DFT results

## PaAsSe (P4/nmm)
PBEsol results
bulk modulus B$_0$: 108 GPa

## MoO$_5$S (P4/n)
r2SCAN+U results
density: 4.27 g/cc
ΔE vs. competing phases: -75 meV/atom

## AlFeN$_2$ (P$\bar{4}$m2)
r2SCAN, at 300 K with vibrations results
r2SCAN volume at 300 K including vibrational effects: 10.80 Å³ per atom

## Ga$_3$Si$_6$P$_3$N$_{16}$ (10$\bar{1}$) (P1)
r²SCAN results
remark: may be polar
surface energy: 2.36 J/m^2